DFT results

When a Si atom (bonded to 4 Si at 2.36 to 2.38 Å; 5.6 Å from the defect's centre; 1.7 Å into the Si from the Si/SiO2 interface at the channel's upper face) at interstitial H (charge 0; spin moment 1 μB; 1.4 Å into the amorphous SiO2 from the Si/SiO2 interface at the channel's upper face) in a stack of Si(001)/SiO<sub>2</sub>/HfO<sub>2</sub> stack is calculated with PBEsol ΔSCF on HSE06 geometries (remark: atoms' shifts narrowly missed their lab check; one small model of the interface; the frozen core made Si's shifts 12% too large in test molecules), the contribution of initial-state effects to the silicon 2p XPS shift compared with the same atom without the defect is -0.01 eV and the final-state relaxation contribution to the Si 2p BE shift vs. the same atom with no defect is 0.00 eV. When interstitial H near the interface of SiO2 on Si(001) (2.7 Å into the amorphous SiO2 from interface 1, bonded to 1 O at charge +1, bonded to 1 Si at charge -1) is calculated with r²SCAN (remark: one site in one model; its depth differs with its charge; the same calculation in HSE06 missed its lab check), the (+1/-1) charge transition level above the Si VBM is 0.67 eV. We ran harmonic transition-state theory on r2SCAN+rVV10//rev-vdW-DF2 on the reaction Ni(iPr-dad)2* → Ni(iPr-dad)* + iPr-dad* on Ni/Si-terminated NiSi(111) precovered with 7.8 Ni per nm² (1.54 nm² cell, iPr-dad: 1,4-diisopropyl-1,4-diazabutadiene) (remark: the same calculation in rev-vdW-DF2 missed its lab check on clean surfaces' barriers; DFT didn't follow the whole path; may be too fast, as any rise to the separated fragments isn't counted) and found that its 200 °C forward rate constant, log10(k/s⁻¹) is 1.8, its 300 °C forward rate constant, log10(k/s⁻¹) is 4.0, its 400 °C forward rate constant, log10(k/s⁻¹) is 5.5 and its base-10 logarithm of the reactive sticking coefficient at 300 °C is 0.0. When an O vacancy near the interface of GeO2 on Ge(001) (0.6 Å into the amorphous GeO2 from interface 1, total charge 0, reaction: among the atoms of Ge-Ge + NH3, a step that breaks N-H and forms Ge-H) is calculated with HSE06 (remark: one path at one site in one model; an end point may not be fully relaxed; the path dips below its start; not checked against measurements), the reaction energy is 0.03 eV. We ran ωB97M-V//ωB97X-D3(BJ) on the gas-phase dissociative ionization e⁻ + Cr(C2Me2)(CO)4 → Cr(C2Me2)(CO)3 + CO⁺ + 2 e⁻ (C2Me2: 2-butyne) (remark: not checked against measurements; a ground state's spin is unsure) and found that its E<sub>th</sub> (thermochemical, 0 K) is 15.81 eV. We ran r2SCAN+rVV10 on a gain peak (mostly the antisymmetric C-H stretch of CH3 bonded to Si) in the infrared difference spectrum (after less before, reacting groups only, field normal to the surface, 20 cm-1 line width) of the step N-H* + SiMe3(NMe2) → N-SiMe3* + HNMe2 on Si(100)-(2×1):H,NH<sub>2</sub> (one of each per dimer, NH<sub>2</sub> at the same end of every dimer in a row) (1.2 nm² cell) (remark: not checked against measurements; the product may have lower forms) and found that its height-matched single-line IR intensity gained per simulation cell is 14 km/mol. When a lattice In atom given an initial recoil energy in ordered In<sub>0.5</sub>Ga<sub>0.5</sub>As (CuAu-ordered zinc blende structure, bonded to 4 As, 144-atom cell at 0 K, kicked about 3° off [111], 2° from pointing at a bonded neighbour, on a line that passes 0.1 Å from the As atom 2.6 Å ahead, one trajectory after a recoil of 10.9 eV) is calculated with PBEsol on r2SCAN geometries (remark: not checked against measurements), the stored energy of the relaxed damage is 4.68 eV. We ran r2SCAN with HSE06 band edges on interstitial Au in GaAl3P4 (P-43m) (an ordered alloy, with the pure elements as reservoirs) (remark: a lower state may be missing; not checked against measurements) and found that its midgap formation energy is 2.51 eV and its ground-state defect charge for E<sub>F</sub> − E<sub>V</sub> = E<sub>g</sub>/2 is 1 e. When the Sn<sub>La</sub> defect in hexagonal La<sub>2</sub>O<sub>3</sub> (P-3m1, no. 164) (charge -2, spin 1/2, about C1 symmetry, nucleus: O with 5 La at 2.39 to 2.88 Å, 3.38 Å from the atom with the most spin) is calculated with r2SCAN on HSE06 geometries (remark: this charge is never the stable one; in a test radical the isotropic part was over 25% off the all-electron value), the isotropic ¹⁷O hyperfine constant A<sub>iso</sub> is -9.40 MHz and the anisotropic ¹⁷O hyperfine coupling constant b (A∥ = a + 2b) is -2.53 MHz. When ZrS<sub>2</sub> (P-3m1, no. 164) (1T polytype, in shear on (0001) along [1-100], other stresses relaxed) is calculated with r2SCAN+rVV10 (remark: the indices depend on the axes' setting, which may be turned 180° about c from the usual one), the lowest vibrational frequency of a small supercell strained 8.8% in shear (rigid translations removed, imaginary shown as negative) is 1.64 THz. When the band of the Si-O stretch of O bonded to Hf and Si (mixed with the Hf-O stretch of O bonded to Hf and Si; one mode per cell) at the reacting site before the step Hf-O-H* + AlMe3 → Hf-O-AlMe2* + CH4 (earlier: HfCl4 binds at O-H and loses Cl as HCl, then H2O replaces the grafted group's Cl with OH, releasing HCl (three times)) on hydroxylated α-cristobalite SiO<sub>2</sub>(101) (single silanols, 4.9 OH/nm²) (1.6 nm² cell) is calculated with r2SCAN+rVV10, the bond length averaged over the stretching bonds is 1.608 Å, the longitudinal Cartesian force constant between the bonded atoms is 26.6 eV/Å² and the fraction of the band's vibrational character from the assigned motion is 49 %. When vanadium incorporated on the bismuth sublattice in BiSbTe<sub>3</sub> (P2/m, no. 10) (an ordered alloy, in the growth that favours it most, with chemical potentials relative to the elements of -1.22 eV for V and -0.34 eV for Bi) is calculated with r2SCAN+rVV10 with HSE06 band edges (remark: an unsure finite-size correction; the defect may not keep this charge in a larger cell; not checked against measurements), the defect formation energy at the valence band maximum (q = +1) is 0.81 eV. When polar orthorhombic (Pca21) Hf0.5Zr0.5O2 with Er on 6.25% of the cation sites and compensating vacancies on 1.56% of the O sites (clamped to the polar phase's (001) plane at -2% biaxial strain, in its own lowest orientation, one quasi-random Hf15Zr15Er2O63 cell) is calculated with r2SCAN+rVV10, the effective coordination number (ECN) of Er is 6.3, the mean bond length of erbium atoms is 2.246 Å, the effective coordination number (ECN) of Hf is 6.7, the mean bond length of hafnium atoms is 2.129 Å, the effective coordination number (ECN) of Zr is 6.6 and the mean bond length of zirconium atoms is 2.139 Å. We ran rev-vdW-DF2 on the band of the symmetric C-H stretch of CH3 bonded to C (one mode per cell) at the reacting site after the step N-H* + Ru(EtCp)(dmpd) → N-Ru(EtCp)* + Hdmpd (dmpd = 2,4-dimethylpentadienyl) on (0001) face of beta-Si<sub>3</sub>N<sub>4</sub> carrying 6.0 NH<sub>2</sub> sites and 6.0 NH sites per nm² (1.5 nm² cell) (remark: such values missed their lab check in r2SCAN+rVV10; the product may have lower forms) and found that its harmonic vibrational wavenumber ν̃ is 2934 cm-1. We ran r²SCAN on a Ga atom (neighbours O at 1.82, 1.84, 1.85 and 1.88 Å; nearest metal In at 3.09 Å) in amorphous mixed oxide of indium, gallium and zinc in the atomic proportions 4:1:1 (defect-free, quenched sample 5) (remark: not checked against measurements; a learned potential made the glass) and found that its initial-state Ga 1s core-level binding energy shift relative to the Ga average in the defect-free film is 0.05 eV. We ran TASK on Hf on Si's site near the interface of Hf0.5Zr0.5O2/SiO2 on Si(001) (0.8 Å into the amorphous SiO2 from interface 2, the first interface of SiO2 with Hf0.5Zr0.5O2, at a site bonded to 4 O) (remark: one site in one model; shallow levels aren't counted) and found that its stable defect charge state q from VBM to CBM of Si is 0.00 e.